{"compound": "Ru2PbSi", "space_group": "P2_1, no. 4", "method": "GGA-PBEsol", "avg. NN distance at the Pb site (13 neighbors) [angstrom]": 2.938}